Simulation summary

With r2SCAN, we obtain for InRhRuHf in P-43m ((111)-plane biaxial strain: +1.5%) an atomic volume of 16.8 A^3/atom.